| Compound | Symmetry | Method | Computed band gap [eV] | measured |
|---|---|---|---|---|
| rutile GeO2 | P42/mnm | PBE+D3(BJ) | 1.1 | band gap = 4.68 eV (rutile) |